{"compound": "orthorhombic SrPdGa₂Ge", "space_group": "#63", "method": "DFT-r2SCAN", "CIELAB lightness L*": 76, "a* (CIELAB colour)": 0.00, "b* (CIELAB color)": 1, "metric chroma C*_ab": 1}
{"compound": "Hf4CuZn3", "space_group": "P4/mmm", "method": "DFT-r2SCAN", "Hf–Cu nearest-neighbor distance [Å]": 2.80, "Hf–Zn nearest-neighbor distance [Å]": 2.84}